Q: What does G0W0@ωB97X-D3(BJ)//ωB97X-D3(BJ) give for gaseous TaCl4(NSi2H6) (name: tetrachloro(disilylamido)tantalum) (remark: not checked against measurements)?
A: The binding energy of occupied level 7 (counted from the highest, with levels of like energy grouped) is 13.1 eV, the binding energy of occupied level 8 (counted from the highest, with levels of like energy grouped) is 13.2 eV, the binding energy of occupied level 9 (counted from the highest, with levels of like energy grouped) is 13.4 eV, the binding energy of occupied level 10 (counted from the highest, with levels of like energy grouped) is 13.6 eV, the binding energy of occupied level 11 (counted from the highest, with levels of like energy grouped) is 14.0 eV and the binding energy of occupied level 12 (counted from the highest, with levels of like energy grouped) is 14.3 eV.

Q: What does G0W0@ωB97X-D3(BJ)//ωB97X-D3(BJ) give for gaseous PtBr (name: platinum monobromide) (remark: not checked against measurements)?
A: The binding energy of occupied level 7 (counted from the highest, with levels of like energy grouped) is 12.9 eV and the binding energy of occupied level 8 (counted from the highest, with levels of like energy grouped) is 23.2 eV.

Task: estimate the G0W0@ωB97X-D3(BJ)//ωB97X-D3(BJ) result for gaseous Ru(dmae)2 (name: bis(2-dimethylaminoethoxo)ruthenium) (remark: not checked against measurements; a ground state's spin is unsure).
Answer: binding energy of occupied level 7 (counted from the highest, with levels of like energy grouped) 8.4 eV, binding energy of occupied level 8 (counted from the highest, with levels of like energy grouped) 8.7 eV, binding energy of occupied level 9 (counted from the highest, with levels of like energy grouped) 8.9 eV, binding energy of occupied level 10 (counted from the highest, with levels of like energy grouped) 9.0 eV, binding energy of occupied level 11 (counted from the highest, with levels of like energy grouped) 9.7 eV and binding energy of occupied level 12 (counted from the highest, with levels of like energy grouped) 9.8 eV

Task: estimate the G0W0@ωB97X-D3(BJ)//ωB97X-D3(BJ) result for gaseous YCl3(NMe3) (name: trichloro(trimethylamine)yttrium) (remark: not checked against measurements).
Answer: binding energy of occupied level 7 (counted from the highest, with levels of like energy grouped) 14.7 eV, binding energy of occupied level 8 (counted from the highest, with levels of like energy grouped) 15.5 eV, binding energy of occupied level 9 (counted from the highest, with levels of like energy grouped) 17.4 eV, binding energy of occupied level 10 (counted from the highest, with levels of like energy grouped) 17.8 eV, binding energy of occupied level 11 (counted from the highest, with levels of like energy grouped) 21.3 eV and binding energy of occupied level 12 (counted from the highest, with levels of like energy grouped) 23.5 eV

Task: estimate the G0W0@ωB97X-D3(BJ)//ωB97X-D3(BJ) result for gaseous TaCl4(Me-amd) (name: tetrachloro(N,N'-dimethylacetamidinato)tantalum) (remark: not checked against measurements).
Answer: binding energy of occupied level 7 (counted from the highest, with levels of like energy grouped) 12.2 eV, binding energy of occupied level 8 (counted from the highest, with levels of like energy grouped) 12.5 eV, binding energy of occupied level 9 (counted from the highest, with levels of like energy grouped) 12.8 eV, binding energy of occupied level 10 (counted from the highest, with levels of like energy grouped) 13.3 eV, binding energy of occupied level 11 (counted from the highest, with levels of like energy grouped) 13.5 eV and binding energy of occupied level 12 (counted from the highest, with levels of like energy grouped) 13.8 eV

Q: What does G0W0@ωB97X-D3(BJ)//ωB97X-D3(BJ) give for gaseous SeOBr (name: bromooxoselenium) (remark: not checked against measurements)?
A: The binding energy of occupied level 7 (counted from the highest, with levels of like energy grouped) is 13.0 eV, the binding energy of occupied level 8 (counted from the highest, with levels of like energy grouped) is 14.1 eV, the binding energy of occupied level 9 (counted from the highest, with levels of like energy grouped) is 14.5 eV, the binding energy of occupied level 10 (counted from the highest, with levels of like energy grouped) is 14.9 eV, the binding energy of occupied level 11 (counted from the highest, with levels of like energy grouped) is 20.7 eV and the binding energy of occupied level 12 (counted from the highest, with levels of like energy grouped) is 21.5 eV.

Q: What does G0W0@ωB97X-D3(BJ)//ωB97X-D3(BJ) give for gaseous HfCl3(NHtBu) (name: (tert-butylamido)trichlorohafnium) (remark: not checked against measurements)?
A: The binding energy of occupied level 7 (counted from the highest, with levels of like energy grouped) is 12.9 eV, the binding energy of occupied level 8 (counted from the highest, with levels of like energy grouped) is 13.0 eV, the binding energy of occupied level 9 (counted from the highest, with levels of like energy grouped) is 13.6 eV, the binding energy of occupied level 10 (counted from the highest, with levels of like energy grouped) is 13.8 eV, the binding energy of occupied level 11 (counted from the highest, with levels of like energy grouped) is 14.3 eV and the binding energy of occupied level 12 (counted from the highest, with levels of like energy grouped) is 14.7 eV.

Task: estimate the G0W0@ωB97X-D3(BJ)//ωB97X-D3(BJ) result for gaseous GeCl3 (name: trichlorogermyl radical) (remark: not checked against measurements).
Answer: binding energy of occupied level 7 (counted from the highest, with levels of like energy grouped) 13.6 eV, binding energy of occupied level 8 (counted from the highest, with levels of like energy grouped) 14.2 eV, binding energy of occupied level 9 (counted from the highest, with levels of like energy grouped) 14.6 eV, binding energy of occupied level 10 (counted from the highest, with levels of like energy grouped) 17.7 eV, binding energy of occupied level 11 (counted from the highest, with levels of like energy grouped) 18.2 eV and binding energy of occupied level 12 (counted from the highest, with levels of like energy grouped) 25.4 eV

Q: What does G0W0@ωB97X-D3(BJ)//ωB97X-D3(BJ) give for gaseous NbO(OMe) (name: methoxooxoniobium) (remark: not checked against measurements)?
A: The binding energy of occupied level 7 (counted from the highest, with levels of like energy grouped) is 12.2 eV, the binding energy of occupied level 8 (counted from the highest, with levels of like energy grouped) is 15.6 eV, the binding energy of occupied level 9 (counted from the highest, with levels of like energy grouped) is 15.7 eV, the binding energy of occupied level 10 (counted from the highest, with levels of like energy grouped) is 15.8 eV, the binding energy of occupied level 11 (counted from the highest, with levels of like energy grouped) is 22.2 eV and the binding energy of occupied level 12 (counted from the highest, with levels of like energy grouped) is 26.5 eV.

Q: What does G0W0@ωB97X-D3(BJ)//ωB97X-D3(BJ) give for gaseous FeH(CO)2 (name: dicarbonylhydridoiron) (remark: not checked against measurements; a ground state's spin is unsure)?
A: The binding energy of occupied level 7 (counted from the highest, with levels of like energy grouped) is 10.7 eV, the binding energy of occupied level 8 (counted from the highest, with levels of like energy grouped) is 11.1 eV, the binding energy of occupied level 9 (counted from the highest, with levels of like energy grouped) is 11.3 eV, the binding energy of occupied level 10 (counted from the highest, with levels of like energy grouped) is 15.3 eV, the binding energy of occupied level 11 (counted from the highest, with levels of like energy grouped) is 15.6 eV and the binding energy of occupied level 12 (counted from the highest, with levels of like energy grouped) is 16.3 eV.

Q: What does G0W0@ωB97X-D3(BJ)//ωB97X-D3(BJ) give for gaseous SiMe2(NH2) (name: amidodimethylsilicon) (remark: not checked against measurements)?
A: The binding energy of occupied level 7 (counted from the highest, with levels of like energy grouped) is 12.7 eV, the binding energy of occupied level 8 (counted from the highest, with levels of like energy grouped) is 13.9 eV, the binding energy of occupied level 9 (counted from the highest, with levels of like energy grouped) is 14.4 eV, the binding energy of occupied level 10 (counted from the highest, with levels of like energy grouped) is 16.5 eV, the binding energy of occupied level 11 (counted from the highest, with levels of like energy grouped) is 16.7 eV and the binding energy of occupied level 12 (counted from the highest, with levels of like energy grouped) is 22.2 eV.

Task: estimate the G0W0@ωB97X-D3(BJ)//ωB97X-D3(BJ) result for gaseous TeO2Cl (name: chlorodioxotellurium) (remark: not checked against measurements).
Answer: binding energy of occupied level 7 (counted from the highest, with levels of like energy grouped) 13.3 eV, binding energy of occupied level 8 (counted from the highest, with levels of like energy grouped) 13.4 eV, binding energy of occupied level 9 (counted from the highest, with levels of like energy grouped) 13.7 eV, binding energy of occupied level 10 (counted from the highest, with levels of like energy grouped) 14.5 eV, binding energy of occupied level 11 (counted from the highest, with levels of like energy grouped) 14.9 eV and binding energy of occupied level 12 (counted from the highest, with levels of like energy grouped) 15.1 eV

Task: estimate the G0W0@ωB97X-D3(BJ)//ωB97X-D3(BJ) result for gaseous c-C4F8O (name: octafluorotetrahydrofuran).
Answer: binding energy of occupied level 7 (counted from the highest, with levels of like energy grouped) 17.2 eV, binding energy of occupied level 8 (counted from the highest, with levels of like energy grouped) 17.7 eV and binding energy of occupied level 9 (counted from the highest, with levels of like energy grouped) 18.1 eV

Q: What does G0W0@ωB97X-D3(BJ)//ωB97X-D3(BJ) give for gaseous SiCl2(NMe2) (name: dichloro(dimethylamido)silicon) (remark: not checked against measurements)?
A: The binding energy of occupied level 7 (counted from the highest, with levels of like energy grouped) is 12.7 eV, the binding energy of occupied level 8 (counted from the highest, with levels of like energy grouped) is 13.0 eV, the binding energy of occupied level 9 (counted from the highest, with levels of like energy grouped) is 13.4 eV, the binding energy of occupied level 10 (counted from the highest, with levels of like energy grouped) is 13.8 eV, the binding energy of occupied level 11 (counted from the highest, with levels of like energy grouped) is 13.8 eV and the binding energy of occupied level 12 (counted from the highest, with levels of like energy grouped) is 13.8 eV.

Task: estimate the G0W0@ωB97X-D3(BJ)//ωB97X-D3(BJ) result for gaseous SiH2ClBr (name: bromochlorosilane) (remark: not checked against measurements).
Answer: binding energy of occupied level 7 (counted from the highest, with levels of like energy grouped) 24.5 eV and binding energy of occupied level 8 (counted from the highest, with levels of like energy grouped) 25.8 eV

Q: What does G0W0@ωB97X-D3(BJ)//ωB97X-D3(BJ) give for gaseous HfF4(PH3) (name: tetrafluoro(phosphine)hafnium) (remark: not checked against measurements)?
A: The binding energy of occupied level 7 (counted from the highest, with levels of like energy grouped) is 15.9 eV, the binding energy of occupied level 8 (counted from the highest, with levels of like energy grouped) is 22.5 eV, the binding energy of occupied level 9 (counted from the highest, with levels of like energy grouped) is 35.5 eV and the binding energy of occupied level 10 (counted from the highest, with levels of like energy grouped) is 36.2 eV.

Task: estimate the G0W0@ωB97X-D3(BJ)//ωB97X-D3(BJ) result for gaseous MoCp2Me (name: bis(cyclopentadienyl)(methyl)molybdenum) (remark: not checked against measurements).
Answer: binding energy of occupied level 7 (counted from the highest, with levels of like energy grouped) 9.6 eV, binding energy of occupied level 8 (counted from the highest, with levels of like energy grouped) 9.8 eV, binding energy of occupied level 9 (counted from the highest, with levels of like energy grouped) 12.2 eV, binding energy of occupied level 10 (counted from the highest, with levels of like energy grouped) 12.6 eV, binding energy of occupied level 11 (counted from the highest, with levels of like energy grouped) 12.7 eV and binding energy of occupied level 12 (counted from the highest, with levels of like energy grouped) 13.1 eV

Q: What does G0W0@ωB97X-D3(BJ)//ωB97X-D3(BJ) give for gaseous PtMe2 (name: dimethylplatinum) (remark: not checked against measurements)?
A: The binding energy of occupied level 7 (counted from the highest, with levels of like energy grouped) is 14.4 eV, the binding energy of occupied level 8 (counted from the highest, with levels of like energy grouped) is 14.7 eV and the binding energy of occupied level 9 (counted from the highest, with levels of like energy grouped) is 22.1 eV.

Task: estimate the G0W0@ωB97X-D3(BJ)//ωB97X-D3(BJ) result for gaseous Hf(EtCp)(NMe2) (name: (dimethylamido)(ethylcyclopentadienyl)hafnium) (remark: not checked against measurements; spin-contaminated).
Answer: binding energy of occupied level 7 (counted from the highest, with levels of like energy grouped) 12.7 eV, binding energy of occupied level 8 (counted from the highest, with levels of like energy grouped) 13.2 eV, binding energy of occupied level 9 (counted from the highest, with levels of like energy grouped) 13.6 eV, binding energy of occupied level 10 (counted from the highest, with levels of like energy grouped) 13.6 eV, binding energy of occupied level 11 (counted from the highest, with levels of like energy grouped) 14.6 eV and binding energy of occupied level 12 (counted from the highest, with levels of like energy grouped) 14.7 eV

Task: estimate the G0W0@ωB97X-D3(BJ)//ωB97X-D3(BJ) result for gaseous SiF3(hmds) (name: (bis(trimethylsilyl)amino)trifluorosilane).
Answer: binding energy of occupied level 7 (counted from the highest, with levels of like energy grouped) 14.0 eV, binding energy of occupied level 8 (counted from the highest, with levels of like energy grouped) 14.4 eV, binding energy of occupied level 9 (counted from the highest, with levels of like energy grouped) 14.5 eV, binding energy of occupied level 10 (counted from the highest, with levels of like energy grouped) 14.9 eV, binding energy of occupied level 11 (counted from the highest, with levels of like energy grouped) 14.9 eV and binding energy of occupied level 12 (counted from the highest, with levels of like energy grouped) 15.0 eV

Q: What does G0W0@ωB97X-D3(BJ)//ωB97X-D3(BJ) give for gaseous MoMeF2 (name: difluoro(methyl)molybdenum) (remark: not checked against measurements)?
A: The binding energy of occupied level 7 (counted from the highest, with levels of like energy grouped) is 14.4 eV, the binding energy of occupied level 8 (counted from the highest, with levels of like energy grouped) is 14.5 eV, the binding energy of occupied level 9 (counted from the highest, with levels of like energy grouped) is 14.6 eV, the binding energy of occupied level 10 (counted from the highest, with levels of like energy grouped) is 14.7 eV, the binding energy of occupied level 11 (counted from the highest, with levels of like energy grouped) is 14.8 eV and the binding energy of occupied level 12 (counted from the highest, with levels of like energy grouped) is 15.0 eV.

Task: estimate the G0W0@ωB97X-D3(BJ)//ωB97X-D3(BJ) result for gaseous Zr(tBu)(OMe)3 (name: (tert-butyl)trimethoxozirconium) (remark: not checked against measurements).
Answer: binding energy of occupied level 7 (counted from the highest, with levels of like energy grouped) 13.2 eV, binding energy of occupied level 8 (counted from the highest, with levels of like energy grouped) 14.5 eV, binding energy of occupied level 9 (counted from the highest, with levels of like energy grouped) 14.8 eV, binding energy of occupied level 10 (counted from the highest, with levels of like energy grouped) 15.0 eV, binding energy of occupied level 11 (counted from the highest, with levels of like energy grouped) 15.3 eV and binding energy of occupied level 12 (counted from the highest, with levels of like energy grouped) 15.3 eV

Task: estimate the G0W0@ωB97X-D3(BJ)//ωB97X-D3(BJ) result for gaseous ZrOBr (name: bromooxozirconium) (remark: not checked against measurements).
Answer: binding energy of occupied level 7 (counted from the highest, with levels of like energy grouped) 23.1 eV, binding energy of occupied level 8 (counted from the highest, with levels of like energy grouped) 26.0 eV, binding energy of occupied level 9 (counted from the highest, with levels of like energy grouped) 37.3 eV and binding energy of occupied level 10 (counted from the highest, with levels of like energy grouped) 38.0 eV

Task: estimate the G0W0@ωB97X-D3(BJ)//ωB97X-D3(BJ) result for gaseous MoCl(CO) (name: carbonylchloromolybdenum) (remark: not checked against measurements).
Answer: binding energy of occupied level 7 (counted from the highest, with levels of like energy grouped) 15.8 eV, binding energy of occupied level 8 (counted from the highest, with levels of like energy grouped) 16.5 eV, binding energy of occupied level 9 (counted from the highest, with levels of like energy grouped) 16.6 eV, binding energy of occupied level 10 (counted from the highest, with levels of like energy grouped) 17.0 eV, binding energy of occupied level 11 (counted from the highest, with levels of like energy grouped) 19.9 eV and binding energy of occupied level 12 (counted from the highest, with levels of like energy grouped) 23.5 eV

Q: What does G0W0@ωB97X-D3(BJ)//ωB97X-D3(BJ) give for gaseous Rh(hfac)(C2H4)2 (name: bis(ethylene)(hexafluoroacetylacetonato)rhodium) (remark: not checked against measurements)?
A: The binding energy of occupied level 7 (counted from the highest, with levels of like energy grouped) is 11.3 eV, the binding energy of occupied level 8 (counted from the highest, with levels of like energy grouped) is 11.9 eV, the binding energy of occupied level 9 (counted from the highest, with levels of like energy grouped) is 12.4 eV, the binding energy of occupied level 10 (counted from the highest, with levels of like energy grouped) is 12.7 eV, the binding energy of occupied level 11 (counted from the highest, with levels of like energy grouped) is 13.6 eV and the binding energy of occupied level 12 (counted from the highest, with levels of like energy grouped) is 14.0 eV.

Task: estimate the G0W0@ωB97X-D3(BJ)//ωB97X-D3(BJ) result for gaseous CClBr2I (name: dibromochloroiodomethane).
Answer: binding energy of occupied level 7 (counted from the highest, with levels of like energy grouped) 15.4 eV, binding energy of occupied level 8 (counted from the highest, with levels of like energy grouped) 15.7 eV and binding energy of occupied level 9 (counted from the highest, with levels of like energy grouped) 19.4 eV

Q: What does G0W0@ωB97X-D3(BJ)//ωB97X-D3(BJ) give for gaseous SiCl3(NMe2) (name: trichloro(dimethylamino)silane)?
A: The binding energy of occupied level 7 (counted from the highest, with levels of like energy grouped) is 13.8 eV, the binding energy of occupied level 8 (counted from the highest, with levels of like energy grouped) is 14.4 eV, the binding energy of occupied level 9 (counted from the highest, with levels of like energy grouped) is 14.4 eV, the binding energy of occupied level 10 (counted from the highest, with levels of like energy grouped) is 14.5 eV, the binding energy of occupied level 11 (counted from the highest, with levels of like energy grouped) is 16.1 eV and the binding energy of occupied level 12 (counted from the highest, with levels of like energy grouped) is 16.2 eV.

Q: What does G0W0@ωB97X-D3(BJ)//ωB97X-D3(BJ) give for gaseous HfCl2(OH)2 (name: dichlorodihydroxohafnium) (remark: not checked against measurements)?
A: The binding energy of occupied level 7 (counted from the highest, with levels of like energy grouped) is 13.1 eV, the binding energy of occupied level 8 (counted from the highest, with levels of like energy grouped) is 13.3 eV, the binding energy of occupied level 9 (counted from the highest, with levels of like energy grouped) is 17.6 eV, the binding energy of occupied level 10 (counted from the highest, with levels of like energy grouped) is 18.0 eV, the binding energy of occupied level 11 (counted from the highest, with levels of like energy grouped) is 24.3 eV and the binding energy of occupied level 12 (counted from the highest, with levels of like energy grouped) is 31.0 eV.

Task: estimate the G0W0@ωB97X-D3(BJ)//ωB97X-D3(BJ) result for gaseous GeH3(SH) (name: (sulfanyl)germane) (remark: not checked against measurements).
Answer: binding energy of occupied level 7 (counted from the highest, with levels of like energy grouped) 22.8 eV

Task: estimate the G0W0@ωB97X-D3(BJ)//ωB97X-D3(BJ) result for gaseous BCl2(NH2) (name: aminodichloroborane).
Answer: binding energy of occupied level 7 (counted from the highest, with levels of like energy grouped) 15.7 eV, binding energy of occupied level 8 (counted from the highest, with levels of like energy grouped) 18.3 eV and binding energy of occupied level 9 (counted from the highest, with levels of like energy grouped) 18.4 eV

Task: estimate the G0W0@ωB97X-D3(BJ)//ωB97X-D3(BJ) result for gaseous Ge(NMe2) (name: (dimethylamido)germanium) (remark: not checked against measurements).
Answer: binding energy of occupied level 7 (counted from the highest, with levels of like energy grouped) 14.1 eV, binding energy of occupied level 8 (counted from the highest, with levels of like energy grouped) 14.3 eV, binding energy of occupied level 9 (counted from the highest, with levels of like energy grouped) 15.4 eV, binding energy of occupied level 10 (counted from the highest, with levels of like energy grouped) 15.7 eV, binding energy of occupied level 11 (counted from the highest, with levels of like energy grouped) 16.9 eV and binding energy of occupied level 12 (counted from the highest, with levels of like energy grouped) 20.6 eV

Q: What does G0W0@ωB97X-D3(BJ)//ωB97X-D3(BJ) give for gaseous CH2FI (name: fluoroiodomethane) (remark: not checked against measurements)?
A: The binding energy of occupied level 7 (counted from the highest, with levels of like energy grouped) is 21.0 eV, the binding energy of occupied level 8 (counted from the highest, with levels of like energy grouped) is 24.1 eV and the binding energy of occupied level 9 (counted from the highest, with levels of like energy grouped) is 38.2 eV.